Calculated properties

formula, system, theory, remark, "infrared intensity (per cell, field normal to the surface) [km/mol]"
"Si (001) (2×1 phase, H-capped elsewhere)", "band of the twist of SiH2 bonded to two Si (one mode per cell) at the reacting site before the step Cl* + H* → HCl(g) (with one atom from each of two neighbouring top atoms that aren't dimerised (SiH-Cl and SiH-H); each site atom also has an outer H), simulation cell of 2.4 nm²", rev-vdW-DF2, not checked against measurements, 0.0
amorphous SiO2 with 4.1 OH per nm², "band of the Si-O stretch of OH bonded to Si (mixed with the motion of the slab's own bonds; bend of OH bonded to Si; one mode per cell) at the reacting site after the step O-H* + Si2Cl6 → O-Si(SiCl3)Cl2* + HCl (SiCl3 = trichlorosilyl), 1.5 nm² cell", r2SCAN+rVV10, "not checked against measurements; one small patch, and a learned potential made the glass; the product may have lower forms; less sure, as it couples to atoms that were held", 3.0